[r2SCAN+U] trigonal EuMg5As4 (space group P-3m1): mean spins with what they induce (Eu) = 6.99 μB
[r2SCAN+U] orthorhombic FrTiVF6 (space group Imma): mean spins with what they induce (Ti) = 1 μB, mean spins with what they induce (V) = 3 μB
[r2SCAN+U+rVV10] Tl2VBr4Cl2 (space group C2/m): mean spins with what they induce (V) = 1 μB
[r2SCAN] triclinic MnHfV2O6 (space group P1): mean spins with what they induce (Mn) = 4.88 μB
[r2SCAN+U] monoclinic EuY2F8 (space group Cm): mean spins with what they induce (Eu) = 6.99 μB
[r2SCAN] tetragonal CaCuMg6O8 (space group P4/mmm): mean spins with what they induce (Cu) = 1 μB
[r2SCAN] Sc2TiZnC (space group P4/mmm): mean spins with what they induce (Ti) = 0.47 μB
[r2SCAN+U] Ca2LaMoO6 (space group P21/c): mean spins with what they induce (Mo) = 1 μB